BaCrSeO₆ (space group C2, #5), point defect Baᵢ⁰, simulation box of 27 atoms | r²SCAN | maximum host-atom displacement: 0.467 Å
CsZn₂BO₃Cl₂ (space group R32, #155), point defect Bᵢ⁰, simulation box of 36 atoms | r²SCAN | maximum host-atom displacement: 1.782 Å
SrCaCu₂F₈ (space group I4̄, #82), point defect Hᵢ⁰, simulation box of 24 atoms | r²SCAN | maximum host-atom displacement: 1.553 Å
Mg₂HgZnTe₄ (space group Pm, #6), point defect Mgᵢ⁰, simulation box of 32 atoms | r²SCAN | maximum host-atom displacement: 2.619 Å
Ta₂NbN₃ (space group P6₃/mmc, #194), point defect Oᵢ⁰, simulation box of 48 atoms | r²SCAN | maximum host-atom displacement: 0.735 Å
Sn6GeSi9 (space group Cm), neutral Sn vacancy (site 1 of 6), 48-atom cell | PBEsol | maximum host-atom displacement: 2.352 Å
AuNiSb (space group F-43m), neutral B interstitial, 24-atom cell | r²SCAN | maximum host-atom displacement: 0.727 Å
Li3BaNb4O12 (space group Im-3), neutral O interstitial, 40-atom cell | r²SCAN | maximum host-atom displacement: 0.969 Å
MgY₂Ag (space group Fm3̄m, #225), point defect Agᵢ⁰, simulation box of 32 atoms | r²SCAN | maximum host-atom displacement: 1.114 Å
Y2ScZn (space group P4mm), neutral C interstitial, 32-atom cell | r²SCAN | maximum host-atom displacement: 0.242 Å
BeHgS₂ (space group R3m, #160), point defect Hgᵢ⁰, simulation box of 28 atoms | r²SCAN | maximum host-atom displacement: 1.741 Å
MgTlO₆I (space group P312, #149), point defect Mgᵢ⁰, simulation box of 27 atoms | r²SCAN | maximum host-atom displacement: 0.344 Å
Sn₂Si₅C₄Ge₃ (space group P1, #1), point defect Vac_Si⁰ (site 2 of 5), simulation box of 28 atoms | r²SCAN | maximum host-atom displacement: 1.748 Å
Ga₂Al₃N₅ (space group C2/m, #12), point defect Oᵢ⁰, simulation box of 40 atoms | r²SCAN | maximum host-atom displacement: 0.653 Å
Y₂PdAu₃Ga₄ (space group P4̄m2, #115), point defect Pdᵢ⁰, simulation box of 30 atoms | r²SCAN | maximum host-atom displacement: 0.454 Å
Fe₁₅Pd (space group Pm3̄m, #221), point defect Pd_Fe⁰ (site 4 of 4), simulation box of 32 atoms | r²SCAN | maximum host-atom displacement: 0.062 Å